First-principles data

When loss of a C atom from CCCCC* to the Rh(111) surface, leaving CCCC* + C* is calculated with rev-vdW-DF2 (remark: not checked against measurements), the reaction energy (each species adsorbed separately) is -0.23 eV.
We ran r2SCAN+rVV10//rev-vdW-DF2 on the reaction CH2C* → CH2* + C* on Si-terminated ZrSi2(021) (axes c < a < b) (remark: not checked against measurements) and found that its reaction energy (each species adsorbed separately) is -0.53 eV.
When the reaction Ru(chd)(CO)3 → Ru(chd)(CO)2* + CO* (Ru(chd)(CO)3 = tricarbonyl(1,3-cyclohexadiene)ruthenium) on bare TiN(100) slab (1.16 nm² supercell) is calculated with rev-vdW-DF2//r2SCAN+rVV10 (remark: not checked against measurements), the reaction energy (from the separated reactants to the adsorbed products, with the surface annealed) is -1.01 eV.
We ran optB88-vdW//rev-vdW-DF2 on the reaction MoO2(acac)2* + O* → MoO2(acac)* + CH3C(O)2CHC(CH3)O* on Mo(110) (acac: acetylacetonate) (remark: this method puts whole depositions too far uphill) and found that its reaction energy (each species adsorbed separately) is 0.06 eV.
We ran rev-vdW-DF2//r2SCAN+rVV10 on the reaction Hf(MeCp)2Me(OMe) → Hf(MeCp)2(OMe)* + Me* (Hf(MeCp)2Me(OMe) = methoxo(methyl)bis(methylcyclopentadienyl)hafnium) at a full inhibitor layer of bis(dimethylamino)dimethylsilane (bound by SiMe2(NMe2)2 → SiC6H17N2* + ½ H2; 1.9 per nm²) on bare Ru(0001) slab (1.57 nm² supercell) (remark: not checked against measurements; a product has no bond to the surface, and might desorb; the inhibitors move aside, over an unknown barrier) and found that its reaction energy (from the separated reactants to the adsorbed products) is 0.43 eV.
When F atom transfer from adsorbed SiCl₃F to the Si-terminated Mo₃Si(110) surface, leaving SiCl₃* is calculated with RPBE//rev-vdW-DF2 (remark: not checked against measurements), the reaction energy (each species adsorbed separately) is -0.63 eV.
We ran HSE06-D3(BJ)//r2SCAN+rVV10 on the reaction O-H* + MoOF4 → O-MoOF3* + HF on OH-terminated amorphous SiO₂ (4.1 OH nm⁻²) (1.45 nm² supercell) (remark: not checked against measurements; one patch of a glass that a learned potential made; the slab has a lower form) and found that its reaction energy (from the separated reactants to the adsorbed products) is -0.74 eV, its reaction energy (from the separated reactants to the separated products) is -0.55 eV and its desorption energy of the gaseous product is 0.20 eV.
We ran r2SCAN+rVV10//rev-vdW-DF2 on the surface reaction SiClOCH₃_ads → CH₃O_ads + SiCl_ads on TaSi₂(101̄2), Si termination (remark: not checked against measurements) and found that its reaction energy (each species adsorbed separately) is -0.56 eV.
When the dissociation of adsorbed CH₃CHC(O)CCHCHC into adsorbed CH₃CC(O)CCHCHC and H on Ir(111) is calculated with r2SCAN+rVV10//rev-vdW-DF2 (remark: not checked against measurements), the reaction energy (each species adsorbed separately) is -0.12 eV.
We ran rev-vdW-DF2 on the reaction Mo(cyclo[CCHCHCHCHCH])* → Mo* + cyclo[CCHCHCHCHCH]* on Mo/N-terminated β-Mo2N(001) (remark: this method puts whole depositions too far uphill) and found that its reaction energy (each species adsorbed separately) is 0.25 eV.
When the reaction Al(CH3)(Cp)* → Al(Cp)* + CH3* on Al/Co-terminated CoAl(110) is calculated with rev-vdW-DF2 (remark: this method puts whole depositions too far uphill), the reaction energy (each species adsorbed separately) is 0.29 eV.
We ran r2SCAN+rVV10 on the reaction [C5H7O2]* + Ru(tmm)(CO)3 → [C5H7O2]Ru(tmm)(CO)2* + CO (Ru(tmm)(CO)3 = tricarbonyl(trimethylenemethane)ruthenium) at a full inhibitor layer of acetylacetone (enol) (bound by Hacac + OH* → C5H7O2* + H2O; 2.8 per nm²), less one molecule per cell, on Cu₂O(100) with a bridging OH density of 5.6 nm⁻², as a model of the native oxide on Cu (1.43 nm² supercell) (remark: not checked against measurements) and found that its reaction energy (from the separated reactants to the adsorbed products) is 0.79 eV.
We ran RPBE//rev-vdW-DF2 on F atom transfer from adsorbed SiF₃ to the Si-terminated (112) surface of tetragonal MoSi₂, leaving SiF₂* (remark: not checked against measurements) and found that its reaction energy (each species adsorbed separately) is 0.19 eV.
When the reaction Al(C2H5)3Cl* → Al(C2H5)3* + Cl* on Al-terminated θ-CuAl2(001) is calculated with r2SCAN+rVV10//rev-vdW-DF2 (remark: this method puts whole depositions too far uphill), the reaction energy (each species adsorbed separately) is -0.10 eV.
When the reaction HfCp(NMe2)3 → C11H22HfN3* + H* (by C-H scission; HfCp(NMe2)3 = (cyclopentadienyl)tris(dimethylamido)hafnium) at a full inhibitor layer of acetic acid (bound by AcOH → C2H3O2* + ½ H2; 7.4 per nm²), less one molecule per cell, on bare W(110) (1.48 nm² cell) is calculated with optB88-vdW//r2SCAN+rVV10 (remark: not checked against measurements; a product has no bond to the surface, and might desorb), the reaction energy (from the separated reactants to the adsorbed products) is 0.47 eV.
We ran r2SCAN+rVV10//rev-vdW-DF2 on the reaction SiH2I* → SiH2* + I* on Si-terminated TiSi(210) (axes b < c < a) (remark: not checked against measurements) and found that its reaction energy (each species adsorbed separately) is -0.07 eV.